1. spinel CdCr2Se4 (Fd-3m): r2SCAN+U ρ 5.56 g/cm^3, E_hull (compound itself excluded from the hull) -29 meV per atom; vs lab value: density = 5.675 g/cm³ (spinel, 298 K)